{"compound": "Fe3Al2B2 (iron aluminum boride)", "space_group": "No. 65", "system": "(061) slab", "method": "r2SCAN", "work function [eV]": 4.67}
{"compound": "Sr3In2P4", "space_group": "Pnnm", "system": "temperature: 600, bands: hse06, carriers: electrons, doping: 19", "method": "perturbation theory (r2SCAN)", "AMSET input high-frequency relative permittivity": 8.5}